First-principles data

Task: estimate the DFT (LDA) result for tetragonal Hf2Co3NiSi4 [P-4m2, No. 115].
Answer: formation energy -0.85 eV/atom

Q: What does DFT-PBEsol give for orthorhombic UPb2 [Cmmm, No. 65]?
A: The formation energy is 0.26 eV/atom.

Q: What does optPBE-vdW give for tetragonal ordered Si0.5Ge0.5O2 [I-4, No. 82] (remark: doubtful: it includes the strain energy of another functional's geometry)?
A: The formation energy is -2.29 eV/atom.

Q: What does DFT (r2SCAN) give for tetragonal V5Al4 [I4/mmm, No. 139]?
A: The formation energy is -0.21 eV/atom.

Task: estimate the BEEF-vdW result for rhombohedral Rh4Ni [R-3m, No. 166] (remark: doubtful: it includes the strain energy of another functional's geometry).
Answer: formation energy 0.06 eV/atom

Q: What does OFR2 give for tetragonal Ti2Co5NiAl4 [I4/mmm, No. 139]?
A: The formation energy is -0.56 eV/atom.

Task: estimate the N12 result for Co7Ni5 [Pmm2] (remark: doubtful: it includes the strain energy of another functional's geometry).
Answer: formation energy 0.01 eV/atom

Q: What does MACE-MPA-0 (machine-learned potential) give for YScAl2N4 [I-4m2]?
A: The formation energy is -1.32 eV/atom.

Q: What does PET-OMat-S+D3(BJ) (machine-learned potential) give for orthorhombic Cu2ZnTiS4 [Pmn21, No. 31]?
A: The formation energy is -0.78 eV/atom.

Task: estimate the DFT (r2SCAN) result for cubic Hf3Pt [Pm-3n, No. 223].
Answer: formation energy -0.58 eV/atom

Q: What does optPBE-vdW give for rhombohedral MgCd2Sn2Se5 [R-3m, No. 166] (ordered R-3m structure with 20% unlike-atom pairs) (remark: doubtful: it includes the strain energy of another functional's geometry)?
A: The formation energy is -0.63 eV/atom.

Task: estimate the DFT (LDA) result for rhombohedral In2Al5As4P3 [R3m, No. 160] (remark: doubtful: it includes the strain energy of another functional's geometry).
Answer: formation energy -0.42 eV/atom

In experiments on VO (face-centred cubic, Fm-3m), the formation enthalpy is -431.8 kJ/mol (298 K).
Q: What does hybrid DFT (HSE06) give for tetragonal vanadium monoxide [P4/nmm, No. 129] (remark: doubtful: it includes the strain energy of another functional's geometry)?
A: The formation energy is -1.75 eV/atom.

Task: estimate the hybrid DFT (HSE06) result for hexagonal Li4Zn3 [P6/mmm, No. 191] (remark: doubtful: it includes the strain energy of another functional's geometry).
Answer: formation energy -0.14 eV/atom

Task: estimate the DFT-PBEsol result for orthorhombic Ba2Bi2Se7 [Imma, No. 74].
Answer: formation energy -0.79 eV/atom

Q: What does DFT-PBEsol give for tetragonal LaRuVSi2 [I-4m2, No. 119]?
A: The formation energy is -0.67 eV/atom.